PBEsol on HSE06 geometries run on wurtzite GaN [P63mc], B on Ga's site next to interstitial N, charge +1, spin 1, about Cs symmetry, nucleus: Ga with 4 N at 1.93 to 1.96 Å, 4.27 Å from the atom with the most spin, mean of 2 alike finished: nuclear quadrupole coupling constant (NQCC) of gallium-69 = 6.82 MHz, N↑ − N↓ in the atom's Voronoi cell = 0.010 electrons